Simulation summary

Task: estimate the r2SCAN result for Zr₃Te₃S₂ [R-3m, #166].
Answer: atomic volume 27 Å^3/atom